a free-standing (001) slab of polar orthorhombic (Pca21) HfO2 with 6 cation layers (polarization along c, 1×2 surface cell, positive and negative polar surfaces bearing 2 OH⁻ and 2 H⁺ respectively, Dy-doped (2 on Hf sites, with 1 O vacancy, per 52 Å² cell), dopants in the surface cation layer on the negative side) was studied in r2SCAN+rVV10 (remark: this method missed its lab check; the doped film is only metastable with the dopants in the middle), where its segregation energy from the film's middle (negative if favorable) equals -0.401 eV per Dy.
the 6-cation-layer rutile (P42/mnm) SnO2(100) slab in vacuum (both in-plane lattice parameters strained by +2%, bare faces) was studied in one-shot HSE06 on r2SCAN+rVV10 orbitals and geometries (remark: not checked against measurements; a one-shot gap may be too wide; the k-mesh can miss a band edge), where its electron affinity measured from the bulk E_C to the mean of the two surface vacuum levels equals 6.56 eV.
Within r2SCAN ΔSCF on r2SCAN+rVV10 geometries, a surface Hf atom (bonded to 6 O, and to Cl of the adsorbate; 1.4 Å below the adsorbate-free surface's top heavy atom) beside intact adsorbed SiMe3Cl on pristine (-111) facet of m-HfO2 (coverage 0.76 × 10¹⁴ cm⁻²) (remark: its lab check passed, but had no case like this; its calibration, in a metal, may not carry over; at best metastable, as a reacted form is lower; less sure for a transition metal in a compound) is found to have a binding energy E_b of the hafnium 4f7/2 level with respect to the vacuum level of the surface without adsorbates (calibrated to one measured line) of 21.74 eV.
Within rev-vdW-DF2, SiH2N(CH3)2 on Ni/Si-terminated NiSi(111) is found to have a Bader net charge Q_ads of -0.12 e, a ΔWF on adsorption, 1.16 nm² per adsorbate of -0.84 eV and a highest harmonic vibrational frequency of the adsorbate of 3034 cm^-1.
WSe2 (3 layers, stacking AbA/CaC/AbA) (site letters run upward, anions uppercase, external field D/ε0 measured along the upward normal, nuclei fixed, step = V_above − V_below in vacuum once the external field's own potential is taken out) was studied in rev-vdW-DF2 (remark: not checked against measurements), where its potential jump in a -2 V/nm applied perpendicular field equals -3401.9 mV, its potential jump in a -1 V/nm applied perpendicular field equals -1700.7 mV, its potential jump in a -0.4 V/nm applied perpendicular field equals -680.4 mV, its potential jump in a 0 V/nm applied perpendicular field equals 0.0 mV, its potential jump in a 0.4 V/nm applied perpendicular field equals 680.5 mV and its potential jump in a 1 V/nm applied perpendicular field equals 1700.7 mV.
A Zn_i center in β-Si3N4 (+2 charge state, 1 × 10²⁰ defects per cm³, excluding scattering by free carriers, isotropic average) was studied in r2SCAN + T-matrix and Boltzmann transport (remark: this method missed its lab check on dopants that give free carriers; the defect's scattering is probably a little low; this method makes the pure crystal's conductivity far too high; rough, as an atom is too loosely held to be harmonic), where its excess thermal resistivity at room temperature equals 2.8 m K/kW.
Within transition-state theory on rev-vdW-DF2//r2SCAN+rVV10, the reaction MoO2Cl2 → MoO2Cl* + Cl* at a full inhibitor layer of pyridine (bound by pyridine → C5H4N* + ½ H2; 4.5 per nm²), less one molecule per cell, on pristine TiN(100) (at a gas pressure of 10 Pa, in a 1.78 nm² simulation cell) (remark: not checked against measurements; from a constrained structure, not a true saddle; the adsorbed precursor is ionized, so this holds only at about one per cell; with estimated vibrations) is found to have a log10(k/s⁻¹) from the adsorbed state at 400 °C of 12.1 and a log10 of the site-normalized forward reaction rate in s⁻¹ at 400 °C, treating the reaction as irreversible of 4.2.
Within ωB97M-V/SMD//B3LYP-D4, Ga–P hydrolysis (cluster: Ga(OH)2(H2O)-PH2, model for: GaP, reagent and solvent: water) (hydrolyzed in pure water, 4 more waters included explicitly) (remark: this method missed its lab check; includes the metal's uptake of water; the metal may hold too few waters) is found to have a ΔE_elec of the reactant complex vs. separated reactants of -72.7 kJ/mol, an electronic energy of the first transition state relative to the separated reactants (2 H transfers) of 11.8 kJ/mol, an electronic energy of the intermediate relative to the separated reactants (with the bond whole and no new group other than water on the metal) of -49.7 kJ/mol, a second-step (Ga–P bond scission) transition-state electronic energy relative to the reactants at infinite separation of -47.2 kJ/mol and an E_elec(PC) rel. to isolated reactants of -60.1 kJ/mol.
Within rev-vdW-DF2, a van der Waals bilayer of WSSe in AbA BcB registry with the S sides of its two S-W-Se layers facing each other (planes listed from the bottom, A/B/C for anions, vertical displacement field given as D/ε0, positive values point upward, atomic coordinates frozen) (remark: not checked against measurements) is found to have an out-of-plane electronic polarisability per unit area over ε_0 (gradient of the potential step against field) of 10.88 angstrom.
wurtzite AlN with Zn on 8.33% of the cation sites and Si on 8.33% of the cation sites ((0001) film at +2% biaxial strain, one quasi-random Al40Zn4Si4N48 cell) was studied in DFT-PBEsol (remark: not checked against measurements), where its clamped static relative permittivity perpendicular to the c axis equals 9.09 and its static dielectric constant along c at fixed strain equals 10.72.
Within harmonic transition-state theory on optB88-vdW//rev-vdW-DF2, the reaction O2* → 2 O* on Ru(10-15) (remark: the same calculation in rev-vdW-DF2 missed its lab check on barriers; it probably has a faster way to split) is found to have a log10 of the forward rate constant in s⁻¹ at 200 °C of 13.0, a log10 of the forward rate constant in s⁻¹ at 300 °C of 13.1, a log10 of the forward rate constant in s⁻¹ at 400 °C of 13.1, a base-10 logarithm of the per-site reverse rate constant in s⁻¹ at 300 °C and unit coverages of -17.7 and a log10 of the reactive uptake coefficient per gas-surface collision at T = 300 °C of 0.0.
an Ag atom occupying an Ta site in amorphous Ta36Si14N50 (site-averaged) was studied in RPBE on r2SCAN geometries (remark: not checked against measurements; a learned potential made the glass; only 1 site gave a value), where its substitution energy relative to bulk Ag and bulk Ta equals 2.49 eV.